DFT results

When strontium lead oxide (Sr3PbO4) (Amm2) (+3% biaxial strain in the (100) plane) is calculated with r²SCAN+rVV10+SOC, the strain-induced change in total energy is 15.56 meV/atom and the average in-plane normal stress (+ tensile, − compressive) is 4.451 GPa.

We ran PBEsol on cobalt cadmium boride (Co3Cd2B2) (Cmmm) and found that its density of states within about 0.2 eV of the Fermi energy is 0.784 states/eV per atom, its spin polarisation near the Fermi level is -35.09 %, its modulus of rigidity (Hill average) is 69.70 GPa, its Hill-averaged Young's modulus is 182.5 GPa, its maximum local spin moment is 1.310 Bohr magnetons and its ν (Hill average) is 0.309.